DFT results

We ran r2SCAN with independent particles and HSE06's gap, where absorption reaches 1 per μm on Lu<sub>2</sub>SbSe<sub>3</sub>I<sub>3</sub> in Cm (gap: HSE06, wavelength: 589, thickness: 500) (remark: by direct transitions alone, 0.20 eV above the indirect gap) and found that its absorption onset (α = 1 μm⁻¹) is 2.78 eV.

When C<sub>8</sub>N<sub>4</sub>S<sub>8</sub> in P-1 (gap: HSE06, wavelength: 589, thickness: 500) is calculated with r2SCAN+D4 with independent particles and HSE06's gap, where absorption reaches 1 per μm (remark: by direct transitions alone, 0.12 eV above the indirect gap), the absorption onset (α = 1 μm⁻¹) is 1.63 eV.

When Ca2CdSnS4 in Pmm2 (gap: HSE06, wavelength: 589, thickness: 500) is calculated with r2SCAN with independent particles and HSE06's gap, where absorption reaches 1 per μm (remark: by direct transitions alone, 1.32 eV above the indirect gap), the absorption onset (α = 1 μm⁻¹) is 1.98 eV.

When Ca2GeSiN4 in I-4 (gap: G0W0, wavelength: 589, thickness: 500) is calculated with r2SCAN with independent particles and G0W0's gap, where absorption reaches 1 per μm, the absorption onset (α = 1 μm⁻¹) is 5.48 eV.

We ran r2SCAN+rVV10 with independent particles and HSE06's gap, where absorption reaches 1 per μm on LuCuS<sub>2</sub> in Pnma (gap: HSE06, wavelength: 589, thickness: 500) (remark: by direct transitions alone, 0.36 eV above the indirect gap) and found that its absorption onset (α = 1 μm⁻¹) is 3.03 eV.

When BiO<sub>2</sub> in C2/c (gap: HSE06, wavelength: 589, thickness: 500) is calculated with r2SCAN with independent particles and HSE06's gap, where absorption reaches 1 per μm (remark: by direct transitions alone, 0.22 eV above the indirect gap), the absorption onset (α = 1 μm⁻¹) is 2.32 eV.

We ran r2SCAN with independent particles and HSE06's gap, where absorption reaches 1 per μm on La<sub>3</sub>Cu<sub>3</sub>Sb<sub>4</sub> in I-43d (gap: HSE06, wavelength: 589, thickness: 500) (remark: by direct transitions alone, 0.18 eV above the indirect gap) and found that its absorption onset (α = 1 μm⁻¹) is 0.71 eV.

We ran r2SCAN+rVV10 with independent particles and HSE06's gap, where absorption reaches 1 per μm on Na<sub>3</sub>AgS<sub>2</sub> in Ibam (gap: HSE06, wavelength: 2000, thickness: 500) (remark: by direct transitions alone, 0.50 eV above the indirect gap) and found that its absorption onset (α = 1 μm⁻¹) is 3.80 eV.

When BiCdS<sub>2</sub>Cl in Pnma (gap: own, wavelength: 494, thickness: 500) is calculated with r2SCAN+rVV10 with independent particles and r2SCAN+rVV10's gap, where absorption reaches 1 per μm, the absorption onset (α = 1 μm⁻¹) is 2.61 eV.

We ran r2SCAN+rVV10 with independent particles and HSE06's gap, where absorption reaches 1 per μm on Tl<sub>2</sub>Y<sub>2</sub>SnS<sub>5</sub> in R3m (gap: HSE06, wavelength: 589, thickness: 500) (remark: by direct transitions alone, 0.71 eV above the indirect gap) and found that its absorption onset (α = 1 μm⁻¹) is 1.42 eV.

When spinel MgSc<sub>2</sub>Se<sub>4</sub> (gap: G0W0, wavelength: 480, thickness: 500) is calculated with r2SCAN+rVV10 with independent particles and G0W0's gap, where absorption reaches 1 per μm (remark: 0.33 eV above the gap), the absorption onset (α = 1 μm⁻¹) is 3.04 eV.

We ran r2SCAN+rVV10 with independent particles and HSE06's gap, where absorption reaches 1 per μm on spinel Lu<sub>2</sub>CdSe<sub>4</sub> (gap: HSE06, wavelength: 589, thickness: 500) and found that its absorption onset (α = 1 μm⁻¹) is 1.65 eV.

When KAlTiO4 in P-3 (gap: HSE06, wavelength: 589, thickness: 500) is calculated with r2SCAN with independent particles and HSE06's gap, where absorption reaches 1 per μm (remark: by direct transitions alone, 0.13 eV above the indirect gap), the absorption onset (α = 1 μm⁻¹) is 6.65 eV.

When Ba3Er4O9 in R3 (gap: HSE06, wavelength: 589, thickness: 500) is calculated with PBE with independent particles and HSE06's gap, where absorption reaches 1 per μm, the absorption onset (α = 1 μm⁻¹) is 5.27 eV.

We ran r2SCAN with independent particles and HSE06's gap, where absorption reaches 1 per μm on NaLiSi<sub>3</sub>O<sub>7</sub> in C222<sub>1</sub> (gap: HSE06, wavelength: 589, thickness: 500) (remark: by direct transitions alone, 0.82 eV above the indirect gap) and found that its absorption onset (α = 1 μm⁻¹) is 7.11 eV.

When FeScF<sub>6</sub> in R-3 (gap: HSE06, wavelength: 589, thickness: 500) is calculated with r2SCAN+U with independent particles and HSE06's gap, where absorption reaches 1 per μm, the absorption onset (α = 1 μm⁻¹) is 5.65 eV.

We ran r2SCAN+U with independent particles and HSE06's gap, where absorption reaches 1 per μm on zinc-blende CoO in F-43m (gap: HSE06, wavelength: 589, thickness: 500) (remark: by direct transitions alone, 0.92 eV above the indirect gap) and found that its absorption onset (α = 1 μm⁻¹) is 3.28 eV.

We ran r2SCAN+rVV10 with independent particles and HSE06's gap, where absorption reaches 1 per μm on Na<sub>2</sub>Sr(OH)<sub>2</sub>S·6H<sub>2</sub>O in P4mm (gap: HSE06, wavelength: 589, thickness: 500) and found that its absorption onset (α = 1 μm⁻¹) is 4.25 eV.

When K<sub>2</sub>P<sub>2</sub>S<sub>6</sub> in Immm (gap: HSE06, wavelength: 589, thickness: 500) is calculated with r2SCAN+rVV10 with independent particles and HSE06's gap, where absorption reaches 1 per μm, the absorption onset (α = 1 μm⁻¹) is 2.91 eV.

When BPO<sub>4</sub> in P-43n (gap: G0W0, wavelength: 157, thickness: 500) is calculated with r2SCAN with independent particles and G0W0's gap, where absorption reaches 1 per μm (remark: 1.20 eV above the gap), the absorption onset (α = 1 μm⁻¹) is 11.94 eV.

When YTeI in C2/m (gap: HSE06, wavelength: 589, thickness: 500) is calculated with r2SCAN+D4 with independent particles and HSE06's gap, where absorption reaches 1 per μm, the absorption onset (α = 1 μm⁻¹) is 2.19 eV.

We ran r2SCAN+rVV10 with independent particles and HSE06's gap, where absorption reaches 1 per μm on SnI<sub>2</sub>F<sub>2</sub> in Cmce (gap: HSE06, wavelength: 589, thickness: 500) (remark: by direct transitions alone, 0.06 eV above the indirect gap) and found that its absorption onset (α = 1 μm⁻¹) is 1.37 eV.

When ordered Rb<sub>0.5</sub>Na<sub>0.5</sub>ZnP in P-3m1 (gap: HSE06, wavelength: 589, thickness: 500) is calculated with r2SCAN with independent particles and HSE06's gap, where absorption reaches 1 per μm, the absorption onset (α = 1 μm⁻¹) is 1.67 eV.

When K<sub>13</sub>Fe<sub>4</sub>O<sub>17</sub> in P-1 (gap: HSE06, wavelength: 589, thickness: 500) is calculated with r2SCAN+U with independent particles and HSE06's gap, where absorption reaches 1 per μm, the absorption onset (α = 1 μm⁻¹) is 2.03 eV.

When Si<sub>5</sub>As<sub>3</sub>H in C2/m (gap: G0W0, wavelength: 589, thickness: 500) is calculated with r2SCAN+rVV10 with independent particles and G0W0's gap, where absorption reaches 1 per μm (remark: 0.59 eV above the gap), the absorption onset (α = 1 μm⁻¹) is 2.40 eV.

We ran r2SCAN with independent particles and G0W0's gap, where absorption reaches 1 per μm on BaAlH<sub>5</sub> in Pna2<sub>1</sub> (gap: G0W0, wavelength: 589, thickness: 500) (remark: by direct transitions alone, 0.19 eV above the indirect gap) and found that its absorption onset (α = 1 μm⁻¹) is 4.91 eV.

We ran r2SCAN with independent particles and HSE06's gap, where absorption reaches 1 per μm on RbZn<sub>4</sub>As<sub>3</sub> in P4/mmm (gap: HSE06, wavelength: 589, thickness: 500) and found that its absorption onset (α = 1 μm⁻¹) is 1.73 eV.

We ran r2SCAN+U with independent particles and r2SCAN+U's gap, where absorption reaches 1 per μm on Li<sub>2</sub>CrVO<sub>4</sub> in C2/m (gap: own, wavelength: 589, thickness: 500) (remark: by direct transitions alone, 0.35 eV above the indirect gap) and found that its absorption onset (α = 1 μm⁻¹) is 1.49 eV.

When TaVH<sub>2</sub>Se<sub>4</sub> in P-6m2 (gap: HSE06, wavelength: 589, thickness: 500) is calculated with r2SCAN+rVV10 with independent particles and HSE06's gap, where absorption reaches 1 per μm (remark: by direct transitions alone, 1.01 eV above the indirect gap), the absorption onset (α = 1 μm⁻¹) is 2.51 eV.

When Sr<sub>2</sub>NiH<sub>4</sub> in C2/c (gap: HSE06, wavelength: 480, thickness: 500) is calculated with r2SCAN with independent particles and HSE06's gap, where absorption reaches 1 per μm (remark: by direct transitions alone, 0.05 eV above the indirect gap), the absorption onset (α = 1 μm⁻¹) is 1.89 eV.

We ran r2SCAN+rVV10 with independent particles and HSE06's gap, where absorption reaches 1 per μm on Sr<sub>2</sub>Cd<sub>2</sub>P<sub>2</sub>Te in R-3m (gap: HSE06, wavelength: 589, thickness: 500) and found that its absorption onset (α = 1 μm⁻¹) is 1.82 eV.

When Li<sub>4</sub>Ca<sub>3</sub>V<sub>2</sub>N<sub>6</sub> in C2/m (gap: HSE06, wavelength: 589, thickness: 500) is calculated with r2SCAN+rVV10 with independent particles and HSE06's gap, where absorption reaches 1 per μm (remark: by direct transitions alone, 0.20 eV above the indirect gap), the absorption onset (α = 1 μm⁻¹) is 1.33 eV.